DFT results

Calculations on neutral interstitial Se in GeBiSbSe₄ [R3m] (supercell size: 28 atoms) with rev-vdW-DF2 yield a largest host-atom relaxation distance of 1.177 angstrom.

With GGA-PBEsol, we obtain for the (010) surface of Sb4SeTe5 [Cm] (8.5 Å film) an E_surf of 0.4 J/m^2.

With HSE06@PBE, we obtain for La4SeSO12 [C2] a calculated band gap of 5.6 eV.

With GGA-PBE, we obtain for Zn incorporated on the Ni sublattice in MnCoPdNi [Pmmm] (x_Zn = 12.5%) an electronic DOS in a window of about ±0.4 eV centered on the Fermi energy of 1.114 states/eV per atom, a DOS spin polarization near EF of -29.57 %, a cell spin magnetic moment of 47.45 μ_B and a highest spin moment of any atom of 3.381 μ_B.

With GGA-PBEsol, we obtain for a SnGeSb₂Te₅(010) slab [Cm] (film thickness 12.2 Å) a mean nearest-neighbour distance of 2.840 angstrom, a separation of the film's two opposite outermost atomic planes of 10.00 angstrom and a minimum interatomic distance of 2.727 angstrom.

Calculations on the (010) surface of CoPtCu5 [Cm] (6.5 Å film) with LDA yield a net magnetic moment μ of 0.2 μB per atom.

Calculations on a MgNiO₂(11-20) slab [R-3m] (film thickness 6.0 Å) with LDA yield a highest spin moment of any atom of 1.425 μ_B.

With GGA-PBE, we obtain for a 4H-SiC(10-10) slab (hydrogen-terminated film, 5.4 Å thick) a calculated minimum direct band gap of 3.155 eV. As measured, bulk SiC (cubic, F-43m) has a smallest direct gap of 6.0 eV (300 K).

With GGA-PBEsol, we obtain for the (11-20) surface of Ga4AlP5 [R3m] (3.8 Å film) a CBM depth below vacuum of 3.8 eV.

With GGA-PBE, we obtain for rocksalt BaTe [Fm-3m] a static dielectric constant of 13.

Calculations on an isolated sheet of AlB₃P₄ with PET-OMat-S+D3(BJ) (machine-learned potential) yield an average in-plane Young's modulus of the sheet of 93.72 N/m.

With PET-OMat-S (machine-learned potential), we obtain for Fe₃Co₂Ni [P4/mmm] a ΔHf of 0.0 eV per atom.

Calculations on PtNiGa₂ [P4/mmm] with GGA-PBEsol yield a volume per atom of 13 A^3/atom.

With RPBE+U, we obtain for a KMnS₂(001) slab [C2/c] (film thickness 9.7 Å) (remark: doubtful) an electron work function of 4.7 eV.

Calculations on Cu incorporated on the Co sublattice in FeCoPdNi [Pmmm] (x_Cu = 25%) with GGA-PBEsol yield an electronic DOS in a window of about ±0.4 eV centered on the Fermi energy of 0.788 states/eV per atom, a DOS spin polarization near EF of -54.85 %, a cell spin magnetic moment of 20.52 μ_B and a highest spin moment of any atom of 2.891 μ_B.

Calculations on a CoAgAl₂(110) slab [P4/mmm] (film thickness 8.2 Å) with LDA (remark: doubtful: it includes the strain energy of another functional's geometry) yield an E_surf of 1.8 J/m^2.

Calculations on Al₅InP₄As₂ [Cm] with GFN1-xTB (tight binding) yield a polycrystalline P-wave velocity of 5.679 km/s, an isotropic aggregate VS of 3.021 km/s and a θD from the mean sound velocity of 357.3 K.

With HSE06@PBE, we obtain for a Pb₂SeTe(110) slab [P4mm] (film thickness 6.3 Å) a CBM depth below vacuum of 3.2 eV.

Calculations on a t-HfO₂(100) slab (film thickness 5.3 Å) with RPBE yield a CBM depth below vacuum of 1.9 eV. In experiments on HfO2 (phase not stated), the electron affinity is 2.7 eV.

With PET-OMat-S (machine-learned potential), we obtain for Se incorporated on the I sublattice in SbSI [Pnma] (1 out of 8) (remark: doubtful: it includes the strain energy of another functional's geometry) an energy of substitution of 1.1 eV.

Calculations on a MnCoS₂(10-10) slab [P-3m1] (film thickness 8.5 Å) with GGA-PBEsol yield a calculated band gap of 0.0 eV.

Calculations on As incorporated on the O sublattice in LaOH [P4/nmm] (1 out of 8) with GGA-PBE yield a calculated electronic gap between occupied and empty levels of 0.000 eV.

With PET-OMat-S (machine-learned potential), we obtain for the (110) surface of B2 KCl [Pm-3m] (10.9 Å film) an E_surf of 0.2 J/m^2. Measurements on KCl (Fm-3m) find a mean surface energy of 0.11 J/m² (298 K).

Calculations on a film, in (10-10) orientation, of MoP (approx. thickness 8 Å, C instead of the outermost P) with LDA yield an electron work function of 4.6 eV.